Simulation summary

Within r²SCAN, SrSnF6(001) surface [Fm-3m] (13.1 Å film) is found to have an E_vac − E_VBM of 9.39 eV.

Nb5MoN6 [P-31m] was studied in PET-MAD-S 1.6 (machine-learned potential), where its G_H equals 208.1 GPa, its Hill Young's modulus E_H equals 503.4 GPa, its highest zone-center phonon frequency of the computed cell equals 550.0 cm^-1, its MoN–NbN mixing energy (P63/mmc endmembers as reference) equals -12.67 meV/atom, its ν_H equals 0.209 and its longitudinal wave velocity of the polycrystalline aggregate equals 8.253 km/s.

PdSn4 [C2/m] was studied in LDA, where its average DOS within approximately ±0.4 eV of the Fermi level equals 0.448 states/eV per atom.

Neutral calcium on the nickel site (Ca_Ni) in CaNi4Al8 [C2/m] (26-atom cell) was studied in GGA-PBEsol, where its average DOS within approximately ±0.4 eV of the Fermi level equals 0.342 states/eV per atom.

ordered In0.5Ga0.5S [P21/m] was studied in r²SCAN+D3(BJ)-ATM, where its calculated lowest direct bandgap equals 1.532 eV.

Within GGA-PBEsol, tungsten incorporated on the chromium sublattice (W_Cr) in CrGa4 [R-3m] (1 in 5) is found to have an average DOS within approximately ±0.4 eV of the Fermi level of 0.242 states/eV per atom.

Within HSE06, a neutral silicon monovacancy (V_Si) (site 5 of 6) in TiPt3Si6 [P3m1] (30-atom cell, from the pure elements) (remark: doubtful: it includes the strain energy of another functional's geometry) is found to have a formation enthalpy of 1.16 eV.

PtAu [Cmmm] was studied in HSEsol, where its calculated band gap equals 0.00 eV. Experimentally, Au0.5Pt0.5 (alloy) has a band gap of 0 eV (metallic, no gap).